Calculated properties

With HSE06 (partly with r²SCAN force constants) + T-matrix and Boltzmann transport, we obtain for an As_O center in rutile stannic oxide (charge state +3, off-site As (interstitial–vacancy-like), free-carrier scattering neglected, defect concentration 1×10²⁰ cm⁻³) (remark: the same calculation in r2SCAN missed its lab check on dopants that give free carriers; the defect's scattering is probably a little low) a lattice thermal conductivity perpendicular to the c axis at room temperature of 18.9 W/(m·K) and a κ_ph(300 K) along c of 28.2 W/(m·K).

With PBEsol (partly with r²SCAN force constants) + T-matrix and Boltzmann transport, we obtain for Pb on Zn's site in ZnInGaO4 (space group R3m) (ordered model, charge +2, no free-carrier scattering, 1e20 defects/cm³) (remark: the same calculation in r2SCAN missed its lab check on dopants that give free carriers; the defect's scattering is probably a little low; the real, disordered material conducts heat much less well) a lattice thermal conductivity perpendicular to the c axis at room temperature of 17.4 W/(m·K) and a κ_ph(300 K) along c of 12.5 W/(m·K).

Calculations on interstitial Fe in wurtzite GaN (space group P63mc) (charge +1, 3 unpaired electrons, no free-carrier scattering, 1e20 defects/cm³, averaged over directions) with HSE06 (partly with r²SCAN force constants) + T-matrix and Boltzmann transport (remark: the same calculation in r2SCAN missed its lab check on dopants that give free carriers; the defect's scattering is probably a little low; leaves out scattering by the defect's spin or reorientation) yield a κ_lat at room temperature with defect-induced IFC changes alone (defect mass set to zero) of 120 W/(m·K).

With HSE06 (partly with r²SCAN force constants) + T-matrix and Boltzmann transport, we obtain for Ti on Al's site in wurtzite AlN (space group P63mc) (neutral, 1 unpaired electron, averaged over directions) (remark: the same calculation in r2SCAN missed its lab check; leaves out scattering by the defect's spin or reorientation) a phonon thermal conductivity at room temperature and a defect density of 1 × 10²⁰ cm⁻³ of 162 W/(m·K) and a lattice thermal conductivity (LTC) with 1 × 10^21 defects/cm^3 at room temperature of 58.8 W/(m·K).

Calculations on a Zn_Ga center in α-gallia (orientation-averaged, defect charge +1, spin moment 2 μ_B, neglecting scattering by free electrons and holes) with r²SCAN + T-matrix and Boltzmann transport (remark: this method missed its lab check on dopants that give free carriers; the defect's scattering is probably a little low; leaves out scattering by the defect's spin or reorientation; the change in the bonds probably reaches beyond the atoms calculated; sensitive to a small gap between the defect's levels) yield a lattice thermal conductivity at room temperature for a defect concentration of 1 × 10¹⁷ cm⁻³ of 16.3 W/(m·K), a κ_L at room temperature with 1 × 10¹⁸ defects/cm³ of 16.3 W/(m·K), a lattice thermal conductivity κ_l (300 K, 1e19 defects/cm³) of 16.2 W/(m·K), a phonon thermal conductivity at room temperature and a defect density of 1 × 10²⁰ cm⁻³ of 15.2 W/(m·K) and a lattice thermal conductivity (LTC) with 1 × 10^21 defects/cm^3 at room temperature of 10.8 W/(m·K).

With HSE06 (partly with r²SCAN force constants) + T-matrix and Boltzmann transport, we obtain for an Au_Ge center in zinc-blende Ge₀.₅Si₀.₅ (ordered model, q = +1, without phonon-carrier scattering) (remark: the same calculation in r2SCAN missed its lab check on dopants that give free carriers; rough, as it's largely extrapolated to long waves; rough, as its electronic state depends on the k-points; the real, disordered material conducts heat much less well; rough, as an atom is too loosely held to be harmonic; the force constants are rough) a lattice thermal conductivity (LTC) with 1 × 10^21 defects/cm^3 at room temperature of 2.88 W/(m·K).

With r²SCAN + T-matrix and Boltzmann transport, we obtain for an O_Sb center in zinc-blende gallium(III) antimonide (1×10²⁰ cm⁻³ defects in the -1 charge state, O displaced from the lattice site on relaxation, without phonon–carrier scattering) (remark: this method missed its lab check on dopants that give free carriers; the defect's scattering is probably a little low) a κ_ph at room temperature for a 20 nm phonon-boundary scattering length of 2.92 W/(m·K), a κ_ph at room temperature for a 100 nm phonon-boundary scattering length of 5.06 W/(m·K) and a κ_ph at room temperature for a 1000 nm phonon-boundary scattering length of 8.17 W/(m·K).

Calculations on a Ge_Zn center in zinc-blende ZnSe (space group F4̄3m) (with 1 × 10²⁰ cm⁻³ of charge-neutral defects) with HSE06 (partly with r²SCAN force constants) + T-matrix and Boltzmann transport (remark: the same calculation in r2SCAN missed its lab check; from a small supercell, whose images affect the defect strongly) yield a κ_ph at room temperature for a 20 nm phonon-boundary scattering length of 3.35 W/(m·K), a κ_ph at room temperature for a 100 nm phonon-boundary scattering length of 5.59 W/(m·K) and a κ_ph at room temperature for a 1000 nm phonon-boundary scattering length of 7.88 W/(m·K).

Calculations on an As_Mg center in rock-salt magnesia (uncharged, spin moment 1 μ_B per defect, 1e20 defects per cm³) with r²SCAN + T-matrix and Boltzmann transport (remark: this method missed its lab check; leaves out scattering by the defect's spin or reorientation) yield a κ_ph at room temperature for a 20 nm phonon-boundary scattering length of 15.6 W/(m·K), a κ_ph at room temperature for a 100 nm phonon-boundary scattering length of 22.7 W/(m·K) and a κ_ph at room temperature for a 1000 nm phonon-boundary scattering length of 28.8 W/(m·K).

Calculations on As on Zr's site in monoclinic ZrO2 (space group P21/c) (charge -1, no free-carrier scattering, 1e20 defects/cm³, axes a < b < c) with HSE06 (partly with r²SCAN force constants) + T-matrix and Boltzmann transport (remark: the same calculation in r2SCAN missed its lab check on dopants that give free carriers; the defect's scattering is probably a little low; the host's anharmonic force constants fit less well than usual) yield a b-axis lattice thermal conductivity κ_lat at room temperature of 10.6 W/(m·K).

With HSE06 (partly with r²SCAN force constants) + T-matrix and Boltzmann transport, we obtain for a La_Be center in wurtzite beryllia (space group P6₃mc) (defects of charge +1 at 1×10²⁰ cm⁻³, no scattering by free electrons or holes, mean over crystal directions) (remark: the same calculation in r2SCAN missed its lab check on dopants that give free carriers) a phonon thermal conductivity at room temperature with the defect's mass mismatch but unchanged force constants of 190 W/(m·K).

Calculations on interstitial P in bixbyite In2O3 (space group Ia-3) (charge +5, no free-carrier scattering) with r²SCAN + T-matrix and Boltzmann transport (remark: this method missed its lab check on dopants that give free carriers; the defect's scattering is probably a little low; rough, as it's largely extrapolated to long waves; rough, as an atom is too loosely held to be harmonic) yield a lattice thermal conductivity (LTC) with 1 × 10^21 defects/cm^3 at room temperature of 2.18 W/(m·K).

Calculations on a Moᵢ center in cubic boron monoarsenide (with 1 × 10²⁰ cm⁻³ of charge-neutral defects) with HSE06 (partly with r²SCAN force constants) + T-matrix and Boltzmann transport (remark: the same calculation in r2SCAN missed its lab check; from a small supercell, whose images affect the defect strongly) yield a κ_lat at room temperature with defect-induced IFC changes alone (defect mass set to zero) of 96.2 W/(m·K).

With r²SCAN + T-matrix and Boltzmann transport, we obtain for a Ti_Al center in zinc-blende aluminium antimonide (net charge: -1, unpaired electrons: 2, free-carrier scattering omitted) (remark: this method missed its lab check on dopants that give free carriers; the defect's scattering is probably a little low; leaves out scattering by the defect's spin or reorientation) a lattice thermal conductivity at room temperature for a defect concentration of 1 × 10¹⁷ cm⁻³ of 62.7 W/(m·K), a κ_L at room temperature with 1 × 10¹⁸ defects/cm³ of 61.7 W/(m·K), a lattice thermal conductivity κ_l (300 K, 1e19 defects/cm³) of 53.9 W/(m·K), a phonon thermal conductivity at room temperature and a defect density of 1 × 10²⁰ cm⁻³ of 30.9 W/(m·K) and a lattice thermal conductivity (LTC) with 1 × 10^21 defects/cm^3 at room temperature of 11.5 W/(m·K).

Calculations on a Siᵢ center in sapphire (aluminium oxide) (+2 charge state, 1 × 10²⁰ defects per cm³, excluding phonon scattering by free carriers) with PBEsol (partly with r²SCAN force constants) + T-matrix and Boltzmann transport (remark: the same calculation in r2SCAN missed its lab check on dopants that give free carriers; the defect's scattering is probably a little low) yield a lattice thermal conductivity perpendicular to the c axis at room temperature of 23.7 W/(m·K) and a κ_ph(300 K) along c of 24.1 W/(m·K).

Calculations on Cu on C's site in 3C-SiC (space group F-43m) (charge +2, 1 unpaired electron, no free-carrier scattering) with HSE06 (partly with r²SCAN force constants) + T-matrix and Boltzmann transport (remark: the same calculation in r2SCAN missed its lab check on dopants that give free carriers; the defect's scattering is probably a little low; leaves out scattering by the defect's spin or reorientation; may not be converged in the phonon mesh; rough, as its electronic state depends on the k-points) yield a lattice thermal conductivity at room temperature for a defect concentration of 1 × 10¹⁷ cm⁻³ of 537 W/(m·K), a κ_L at room temperature with 1 × 10¹⁸ defects/cm³ of 503 W/(m·K), a lattice thermal conductivity κ_l (300 K, 1e19 defects/cm³) of 361 W/(m·K) and a phonon thermal conductivity at room temperature and a defect density of 1 × 10²⁰ cm⁻³ of 146 W/(m·K).